[r²SCAN] AgNiBaP (space group P4/nmm): volume = 22 Å³ per atom
[r²SCAN] Pd3ZnNa4O8 (space group C2/m): volume = 11 Å³ per atom
[r²SCAN] In3ZnTi12 (space group P4/mmm): volume = 18 Å³ per atom
[r²SCAN] PdNiV6 (space group Pm-3): volume = 13 Å³ per atom
[r²SCAN] MgSc3N (space group Pm): volume = 19 Å³ per atom
[r²SCAN] HfCd2BiO6 (space group R3): volume = 14 Å³ per atom
[r²SCAN] Ag4MgY (space group C2/m): volume = 20 Å³ per atom
[r²SCAN] ZrTiFe4 (space group F-43m): volume = 14 Å³ per atom
[r2SCAN+rVV10] Bi2HfCa (space group R3m): volume = 30 Å³ per atom
[r²SCAN] InZn3Pd12 (space group P4/mmm): volume = 15 Å³ per atom
[r2SCAN+rVV10] C24H32CuN4O6 (space group P-1): volume = 9 Å³ per atom
[r2SCAN+rVV10] Ca3Sb4 (space group Fdd2): volume = 30 Å³ per atom
[r2SCAN+U] Mn2NiTl3F9 (space group P-3m1): volume = 15 Å³ per atom
[r2SCAN+U] MnP2O7 (space group P-1): volume = 12 Å³ per atom
[r2SCAN+rVV10] C24H30Cl4N4O2 (space group P-1): volume = 10 Å³ per atom
[r²SCAN] SrCa14La (space group P4/mmm): volume = 44 Å³ per atom
[r²SCAN] RuLa2 (space group Pnma): volume = 32 Å³ per atom
[r²SCAN] GaZn2Cu (space group Pmmn): volume = 14 Å³ per atom
[r2SCAN+rVV10] C24H12Cl4FeO10S8 (space group C2/m): volume = 13 Å³ per atom
[r²SCAN] FeCo3Se4 (space group Cm): volume = 21 Å³ per atom
[r²SCAN] Cs2PuP2O8 (space group P-3m1): volume = 20 Å³ per atom
[r2SCAN+rVV10] In2BiSe4I (space group Pnma): volume = 30 Å³ per atom
[r²SCAN] Al4Ag4La3 (space group Immm): volume = 24 Å³ per atom
[r²SCAN] Zn4Pt2La (space group P4_2/mnm): volume = 18 Å³ per atom